* wurtzite aluminum nitride, calcium incorporated on the aluminum sublattice adjacent to oxygen incorporated on the nitrogen sublattice (CaAl–ON), charge +1, spin 1/2, about C1 symmetry, nucleus: Al with 4 N at 1.85 to 1.90 Å, 1.9 Å from the atom with the most spin: r²SCAN on HSE06 geometries aluminum-27 nuclear quadrupole coupling eQV_zz/h 5.45 MHz, net unpaired spin inside the atomic Voronoi polyhedron -0.006 electrons